## zinc-blende GaAs (space group F-43m), Ga on As's site next to N on As's site, charge +1, spin 1/2, about C1 symmetry, nucleus: As with 4 Ga at 2.44 to 2.47 Å, 4.16 Å from the atom with the most spin
HSE06 results
arsenic-75 quadrupolar coupling constant CQ: 14.5 MHz
asymmetry parameter of the electric-field-gradient (EFG) tensor: 0.31
integrated spin magnetization in the atom's Voronoi volume: 0.044 electrons
s-projected spin magnetization within the atom's PAW sphere: 0.001 electrons
PAW-sphere p spin population of the atom: 0.024 electrons
d-orbital spin population in the atom's PAW sphere: 0.001 electrons